Simulation summary

ZrCd (No. 129), (001) facet, sites: 1 by RPA, on RPBE's structures → ΔE_O* (RPA) -0.16 eV
YTl2 (Cmmm), (010) surface, sites: 1 by RPA, on RPBE's structures → ΔE_O* (RPA) -2.60 eV